Computed values

Crystal & Method & Remark & Base-10 logarithm of the forward reaction rate constant in s⁻¹ at 200 °C & Base-10 logarithm of the forward reaction rate constant in s⁻¹ at 300 °C & Base-10 logarithm of the forward reaction rate constant in s⁻¹ at 400 °C & log10 of the site-normalized backward rate constant in s⁻¹ at unit coverages, 300 °C \\
\hline
cyclo[C(CH₂CH)CH(O)CHCHCHCH]* → cyclo[C(CHCH)CH(O)CHCHCHCH]* + H* on Ru(10-11) & harmonic transition-state theory on rev-vdW-DF2 & this method missed its lab check on barriers & 10.9 & 11.3 & 11.6 & 4.8 \\
*MoH₂ → *MoH + *H over Mo(111) & harmonic transition-state theory on RPBE//rev-vdW-DF2 & - & 10.2 & 10.8 & 11.2 & 11.4 \\